Computed values

We ran SCAN0 on Rb2MoO2S2 (C2/c) and found that its calculated largest gap near E_F is 4.093 eV and its calculated gap between the highest occupied and lowest unoccupied levels is 4.093 eV.
When a neutral Al-on-Na antisite in NaAlP2S6 (Fdd2) (40-atom cell) is calculated with hybrid DFT (HSE06) (remark: doubtful), the calculated largest gap near E_F is 1.783 eV.
When MgGa2SnO6 (R3) is calculated with SCAN, the calculated largest gap near E_F is 3.128 eV and the calculated gap between the highest occupied and lowest unoccupied levels is 3.128 eV.
We ran DFT (r2SCAN) on a substitutional Sc impurity at the Ag site (Sc_Ag) in chalcopyrite AgAlTe2 (1 in 10) (remark: doubtful: the moment doesn't fit the electron count, so bands are partly filled on this k-mesh) and found that its calculated largest gap near E_F is 1.587 eV and its calculated gap between the highest occupied and lowest unoccupied levels is 0.000 eV. Experimentally, undoped AgAlTe2 (chalcopyrite, I-42d) has a band gap of 2.27 eV (300 K).
When a substitutional Sb impurity at the P site (Sb_P) in Na2BaMgP2O8 (P-3) (12.5% Sb) is calculated with DD-RSH-CAM, the calculated largest gap near E_F is 8.421 eV and the calculated gap between the highest occupied and lowest unoccupied levels is 8.421 eV.
We ran DD-r2SCANH on a neutral native Se interstitial (Se_i) in Zn8SSe7 (P1) (32-atom cell) and found that its calculated largest gap near E_F is 2.428 eV and its calculated gap between the highest occupied and lowest unoccupied levels is 2.428 eV.
We ran hybrid DFT (HSE06) on In2B2PAs3 (Cm) and found that its calculated largest gap near E_F is 0.466 eV and its calculated gap between the highest occupied and lowest unoccupied levels is 0.466 eV.
We ran revPBE0 on a substitutional As impurity at the Sb site (As_Sb) in In3AlP3Sb (Pm) (1 in 4) and found that its calculated largest gap near E_F is 1.538 eV and its calculated gap between the highest occupied and lowest unoccupied levels is 1.538 eV.